Computed values

compound & symmetry & system & method & remark & surface energy [J/m²] \\
\hline
Ga4(O2)F10 & C2/m & (11-1) surface & r2SCAN+rVV10 & may be polar & 0.89 \\
MgCdInAsSe2 & P3m1 & (01-14) surface & r²SCAN & - & 0.49 \\